{"formula": "L12 TaCo3", "sg": "Pm-3m", "case": "+1.5% (001) biaxial strain", "xc": "vdW-DF3-opt1", "remark": "without LO-TO splitting", "ω_max(Γ) [cm^-1]": 262}
{"formula": "BaB2HfO6", "sg": "R-3", "case": "+2% uniaxial deformation along [11-20]", "xc": "MACE-MPA-0+D3(BJ) (machine-learned potential)", "remark": "without LO-TO splitting", "ω_max(Γ) [cm^-1]": 1198}
{"formula": "BaAlCu2", "sg": "R3m", "xc": "DFT (PBEsol)", "remark": "without LO-TO splitting", "ω_max(Γ) [cm^-1]": 290}
{"formula": "In4Bi", "sg": "P-3m1", "case": "+0.8% uniaxial deformation along [1-100]", "xc": "MACE-MPA-0 (machine-learned potential)", "remark": "without LO-TO splitting", "ω_max(Γ) [cm^-1]": 89}
{"formula": "ZrSSe", "sg": "R-3m", "case": "lattice parameters set to PtSSe values", "xc": "rVV10", "remark": "without LO-TO splitting", "ω_max(Γ) [cm^-1]": 347}
{"formula": "Ag2PbSeTe2", "sg": "Cmc21", "xc": "DFT (PBEsol)", "remark": "without LO-TO splitting", "ω_max(Γ) [cm^-1]": 161}
{"formula": "BeZn3Te4", "sg": "I-42m", "case": "+1% (001) biaxial strain", "xc": "DFT (PBEsol)", "remark": "without LO-TO splitting", "ω_max(Γ) [cm^-1]": 436}
{"formula": "B3Al2P4As", "sg": "R3m", "xc": "DFT (PBEsol)", "remark": "without LO-TO splitting", "ω_max(Γ) [cm^-1]": 750}
{"formula": "MgPbSn4Se6", "sg": "P2/m", "case": "[001]–[010] shear strain: +2.4%", "xc": "r2SCAN meta-GGA", "remark": "without LO-TO splitting", "ω_max(Γ) [cm^-1]": 199}
{"formula": "HfSe3", "sg": "P2_1/m", "xc": "r2SCAN+D3(BJ)", "remark": "without LO-TO splitting", "ω_max(Γ) [cm^-1]": 294, "measured": "highest zone-centre phonon 295 cm⁻¹ (298 K, Ag mode, Raman)"}
{"formula": "AgGaSe2O8", "sg": "C2/m", "case": "-3% biaxial strain in the (001) plane, other dimensions held", "xc": "DFT (PBEsol)", "remark": "without LO-TO splitting", "ω_max(Γ) [cm^-1]": 931}
{"formula": "Hg2SeTe", "sg": "Pmn21", "xc": "DFT (PBEsol)", "remark": "without LO-TO splitting", "ω_max(Γ) [cm^-1]": 165}